Calculated properties

At the r2SCAN on r2SCAN+rVV10 geometries level, a surface N atom (bonded to 3 Si; 2.1 Å below the surface's top heavy atom; one of 11 alike) of amorphous Si3N4 with 4.3 F and 4.3 NH per nm² (remark: one small patch, and a learned potential made the glass; the surface is metastable, as it has a lower form) shows a Bader charge of N (ground state) of -2.30 e, a Bader charge of N (with the core hole, counting its charge) of -1.71 e and a range of the initial-state N 1s shifts over the like atoms (highest less lowest) of 1.02 eV.